Computed values

Task: estimate the optB88-vdW result for rhombohedral RbTlO₂ (#166).
Answer: effective mass of electrons 0.27 mₑ

Q: What does TASK give for orthorhombic CsLiTa₂O₆ (#25)?
A: The effective mass of electrons is 0.52 mₑ.

Q: What does PBEsol give for rhombohedral Ba₃Bi₂O₈ (#166)?
A: The effective mass of electrons is 0.30 mₑ.

Q: What does r2SCAN give for Cu4TiTe4 (I-42m)?
A: The effective mass of electrons is 0.81 mₑ.

Task: estimate the LDA result for orthorhombic NaCaClBr₂ (#63).
Answer: effective mass of electrons 0.33 mₑ

Q: What does LDA give for rhombohedral ordered Sr₀.₂₅Ba₀.₇₅S (#166)?
A: The effective mass of electrons is 0.39 mₑ.

Task: estimate the SCAN+rVV10 result for Mg2PbSnSe4 (Pmm2).
Answer: effective mass of electrons 0.20 mₑ

Q: What does r2SCAN give for BaGa2Se2Te2 (Cccm)?
A: The effective mass of electrons is 0.35 mₑ.